Simulation summary

Q: What does DFT-r2SCAN give for Ti3VNiZn (space group Imm2)?
A: The mean distance from V to its 12 nearest neighbours is 2.777 Å.

Task: estimate the DFT-r2SCAN result for NbVB4 (space group Pmma, no. 51) (superlattice period 2 + 2).
Answer: mean distance from V to its 12 nearest neighbours 2.360 Å